DFT results

| Formula | Space group | Method | Atomic volume [Å³/atom] |
|---|---|---|---|
| Cs3LuAs2 | Ibam | DFT (r2SCAN) | 42 |
| potassium bismuth chloride K3BiCl6 | P2_1/c | HSEsol | 31 |
| samarium iron rhodium boride Sm2FeRh5B2 | P4/mbm | DFT (r2SCAN) | 14 |
| CsLa2AgSe4 | Cmcm | DFT (r2SCAN) | 32 |
| Ac3Cu4Ge4 | Immm | DFT (r2SCAN) | 22 |
| AgMgPS4 | Pna2_1 | r2SCAN+rVV10 | 22 |
| Lu2Sc2O4(OH)2Se | R-3m | vdW-DF-cx | 12 |
| Sr2AgAsI2 | P6_3/mmc | r2SCAN+rVV10 | 34 |
| Li2Sc2W3TeO16 | P2 | DFT (r2SCAN) | 11 |
| Ti2Sb2O | I4/mmm | DFT (r2SCAN) | 21 |
| Sr2YCu3O7 | Pmmm | DFT (r2SCAN) | 12 |
| Ta3NbRe4 | I4/mmm | DFT (r2SCAN) | 16 |
| Ba2Ta2O7 | Fd-3m | DFT (r2SCAN) | 15 |
| Ti10Cd2PbB16 | P3m1 | DFT (PBEsol) | 10 |
| indium zirconium nitride In6Zr9N13 | R3m | DFT (r2SCAN) | 15 |
| Rh3As2Se4 | Pbca | DFT (r2SCAN) | 18 |